Calculated properties

When copper indium ditelluride (CuInTe2) in Pmn21 is calculated with PBEsol, the ΘD (elastic) is 186.0 K. Measurements on CuInTe2 (chalcopyrite, I-42d) find a Debye temperature of 195 K. We ran PBEsol on BaMgYWO6 in Cm and found that its ΘD (elastic) is 436.8 K.